{"formula": "(110) Pt2Ni3Al5 surface", "sg": "P2/m", "case": "5.4 Å thick film", "xc": "DFT-PBEsol", "work function [eV]": 4.45}